Simulation summary

Within transition-state theory on HSE06-D3(BJ)//r²SCAN+rVV10 with a ωB97M-V cluster correction, the etch step (*Si)2(*SiH)Si• + HCl(g) → (*Si)2(*SiH)SiCl + H(g) (the dangling bond taking Cl from HCl) on (100) silicon with a 2×1 dimer reconstruction and every dimer atom singly H-terminated (1.18 nm² surface cell) (remark: r2SCAN+rVV10 missed its lab check on barriers; semilocal DFT tends to lower or remove radicals' barriers) is found to have a log10 of the reaction rate per free site in s⁻¹ from the gas phase at 1 Torr and 25 °C of -8.0, a log10 of the reaction rate per free site in s⁻¹ from the gas phase at 1 Torr and 250 °C of -2.8, a log10 of the reaction rate per free site in s⁻¹ from the gas phase at 1 Torr and 600 °C of 0.1, a log10 of the forward rate constant (s⁻¹) at 25 °C, starting from the adsorbed reactant of -1.6 and a log10 of the forward rate constant (s⁻¹) at 250 °C, starting from the adsorbed reactant of 4.7.